1. hydrogen-passivated silicon (001) 2×1 surface at −1.5% strain parallel to the surface, reaction Si3H8(g) + H* → SiH3* + Si2H6(g) (exchange with a surface group; the molecule's Si atom gives one of its own H atoms to the leaving group, and takes the surface's) at a surface Si atom, 2.29 nm² cell: r2SCAN+rVV10 length of the new Si-Si bond in the product 2.34 Å, length of the new Si-H bond in the product 1.49 Å
2. stepped 4H-SiC(000-1) surface with bilayer steps, H-terminated except at the reaction site, reaction SiHCl(g) → SiHCl* (addition to dangling bonds; one Si atom bonds to the bare site) at a bare Si atom at a step's edge, a neighbouring Si bears H, 2.62 nm² cell: r2SCAN+rVV10 length of the new Si-Si bond in the product 2.39 Å